Computed values

BaSnV2O8 (P-3m1, #164) was studied in HSE06 (remark: without LO-TO splitting), where its top zone-centre optical mode equals 1005 1/cm.